Simulation summary

BaBi2HfO6 (R32) was studied in MACE-MPA-0 (machine-learned potential) (remark: without LO-TO splitting), where its maximum zone-center phonon frequency (no LO-TO splitting) equals 644 cm⁻¹.
Fe2Co5Ni3 (P3m1) was studied in SevenNet-0 (machine-learned potential), where its B_0 equals 173 GPa.